DFT results

According to DFT (r2SCAN), Zn4Ta2O9 (space group P-3c1) has a first-neighbor distance r(Ta–O) of 1.89 Å and a first-neighbor distance r(Zn–O) of 1.99 Å.
According to DFT (r2SCAN), Al1 Ca6 Zn1 (space group #139) has a first-neighbor distance r(Ca–Al) of 3.21 Å, a first-neighbor distance r(Ca–Zn) of 3.21 Å and a d_NN(Ca–Ca) of 3.56 Å.
According to DFT (r2SCAN), Ba1 Sr3 Zn1 (space group #221) has a first-neighbor distance r(Sr–Zn) of 3.18 Å and a first-neighbor distance r(Ba–Sr) of 4.50 Å.
According to DFT (r2SCAN), Cu1 Ni1 (space group #12) has a d_NN(Cu–Cu) of 2.44 Å and a d_NN(Ni–Ni) of 2.44 Å.
At the DFT (r2SCAN) level, Au2 O16 S4 Sr1 (space group #12) shows a first-neighbor distance r(S–O) of 1.44 Å, a first-neighbor distance r(Au–O) of 2.00 Å and a first-neighbor distance r(Sr–O) of 2.57 Å.
At the DFT (r2SCAN) level, O8 Pb1 Se2 Zn1 (space group #148) shows a first-neighbor distance r(Se–O) of 1.65 Å, a first-neighbor distance r(Zn–O) of 2.09 Å and a first-neighbor distance r(Pb–O) of 2.88 Å.
According to DFT (r2SCAN), Cd1 Pb1 Yb1 (space group #189) has a first-neighbor distance r(Cd–Pb) of 2.96 Å and a first-neighbor distance r(Yb–Pb) of 3.28 Å.
According to DFT (r2SCAN), Co1 Ni2 Sc3 (space group #123) has a first-neighbor distance r(Sc–Ni) of 2.71 Å and a first-neighbor distance r(Sc–Co) of 2.72 Å.
At the r2SCAN+rVV10 level, C₃₀H₃₉N₃O₇ (space group #1) shows a first-neighbor distance r(H–N) of 1.02 Å, a first-neighbor distance r(C–H) of 1.08 Å, a first-neighbor distance r(C–O) of 1.21 Å, a first-neighbor distance r(C–N) of 1.34 Å and a d_NN(C–C) of 1.39 Å.
According to DFT (r2SCAN), Ca2 Ga4 Ir1 Zn3 (space group #115) has a first-neighbor distance r(Zn–Ga) of 2.47 Å, a first-neighbor distance r(Ir–Ga) of 2.50 Å and a first-neighbor distance r(Ca–Zn) of 3.18 Å.
At the r2SCAN+rVV10 level, Br8 Ce1 K2 Pb1 (space group #10) shows a first-neighbor distance r(Ce–Br) of 2.77 Å, a first-neighbor distance r(Pb–Br) of 2.90 Å and a first-neighbor distance r(K–Br) of 3.13 Å.
At the DFT (r2SCAN) level, Ac2 Cu1 K1 O5 (space group #127) shows a first-neighbor distance r(Cu–O) of 1.83 Å, a first-neighbor distance r(Ac–O) of 2.48 Å and a first-neighbor distance r(K–O) of 2.86 Å.
According to DFT (r2SCAN), La1 Ni1 Sn2 Zn1 (space group #129) has a first-neighbor distance r(Ni–Sn) of 2.50 Å, a first-neighbor distance r(Zn–Sn) of 2.75 Å and a first-neighbor distance r(La–Sn) of 3.39 Å.
At the r2SCAN+rVV10 level, C₆H₁₈N₂O₆P₂ (space group #14) shows a first-neighbor distance r(H–O) of 1.04 Å, a first-neighbor distance r(H–N) of 1.06 Å, a first-neighbor distance r(C–H) of 1.09 Å and a first-neighbor distance r(P–O) of 1.51 Å.
According to DFT (r2SCAN), Rh2 Ti1 Zn1 (space group #123) has a first-neighbor distance r(Rh–Zn) of 2.62 Å and a first-neighbor distance r(Ti–Rh) of 2.62 Å.
According to r2SCAN+U+rVV10, Br6 Cr1 Cs1 Hg1 (space group #149) has a first-neighbor distance r(Cr–Br) of 2.52 Å, a first-neighbor distance r(Hg–Br) of 2.80 Å and a first-neighbor distance r(Cs–Br) of 3.56 Å.
At the DFT (r2SCAN) level, B2 Fe5 Mn1 Ta2 (space group #127) shows a first-neighbor distance r(Fe–B) of 2.09 Å, a first-neighbor distance r(Ta–B) of 2.44 Å and a first-neighbor distance r(Mn–Fe) of 2.46 Å.
At the DFT (r2SCAN) level, Cs1 O7 Sc1 V2 (space group #5) shows a first-neighbor distance r(V–O) of 1.67 Å, a first-neighbor distance r(Sc–O) of 2.08 Å and a first-neighbor distance r(Cs–O) of 3.13 Å.
According to DFT (r2SCAN), Al1 Au1 Nb1 (space group #187) has a first-neighbor distance r(Au–Al) of 2.53 Å and a first-neighbor distance r(Nb–Au) of 2.95 Å.
At the DFT (r2SCAN) level, AgAuSe4 (space group P2/c) shows a d_NN(Se–Se) of 2.38 Å, a first-neighbor distance r(Au–Se) of 2.51 Å and a first-neighbor distance r(Ag–Se) of 2.63 Å.
At the DFT (r2SCAN) level, Al2 Cu2 Y1 (space group #139) shows a d_NN(Cu–Cu) of 2.39 Å, a first-neighbor distance r(Cu–Al) of 2.47 Å and a first-neighbor distance r(Y–Cu) of 3.09 Å.
At the DFT (r2SCAN) level, Ba8Ag2Zn (space group C2/m) shows a first-neighbor distance r(Ba–Ag) of 3.39 Å and a first-neighbor distance r(Ba–Zn) of 3.52 Å.
At the DFT (r2SCAN) level, La2 Ni2 Sn1 (space group #65) shows a d_NN(Ni–Ni) of 2.55 Å, a first-neighbor distance r(Ni–Sn) of 2.82 Å and a first-neighbor distance r(La–Ni) of 2.97 Å.
At the DFT (r2SCAN) level, Ir6 Sc1 Ti5 (space group #71) shows a first-neighbor distance r(Ti–Ir) of 2.61 Å and a first-neighbor distance r(Sc–Ir) of 2.81 Å.